First-principles data

We ran r2SCAN on O vacancy with added N near the amorphous Al2O3/amorphous InGaZnO4 interface (distance from interface 2 into the amorphous Al2O3: 2.0 Å) (remark: one site in one model; not checked against measurements) and found that its binding energy (positive if bound) relative to a free N atom (charge 0 before and after) is 5.68 eV.
We ran r2SCAN on a V_O–N complex near the a-Al2O3/bixbyite In2O3(001) interface (distance from interface 1 into the amorphous Al2O3: 0.1 Å) (remark: one site in one model; includes a wider rearrangement of the stack; not checked against measurements) and found that its binding energy (positive if bound) relative to a free N atom (charge +1 before and after) is 3.33 eV and its binding energy (positive if bound) relative to a free N atom (charge 0 before and after) is 3.96 eV.